Calculated properties

Formula	Space group	Case	experimental value	Theory	Remark	Effective mass of electrons [m_e]
Li2VNbO6	Amm2, No. 38	-	-	GGA-PBEsol	doubtful	4.77
MoSeTe	P-6m2, No. 187	-	-	PBE+D3(BJ)	doubtful	0.47
InAl3N4	Cm, No. 8	-	-	mBJ	-	0.30
Ga4TeSe2S	P3m1, No. 156	-	-	vdW-DF-cx	-	0.12
AgH4SbO4	P2/m	-	-	vdW-DF2	-	0.62
Mg3Cd3Zn2S8	C2/m, No. 12	at 4.5 GPa	-	GGA-PBE	doubtful	0.27
LuBiGa2O6	P4/mmm	-	-	r²SCAN	-	0.36
MoWSe4	P-3m1, No. 164	+2.4% uniaxial strain along [11-20], other dimensions held	-	GGA-PBE	doubtful	0.59
Zr3TiSe8	Pmm2	-	-	PBE+U	-	0.15
C	Fd-3m, No. 227	-3% biaxial strain in the (001) plane, other dimensions held	unstrained C (diamond, Fd-3m): electron mass 0.386 m_e (single crystal, conductivity, time-resolved cyclotron resonance)	r²SCAN	-	0.37
Mg2Zn3O5	Imm2, No. 44	-3% uniaxial strain along [100]	-	GGA-PBE	-	0.24
LuScSi2O7	C2, No. 5	+1.2% biaxial strain in the (100) plane	-	GGA-PBE	-	2.38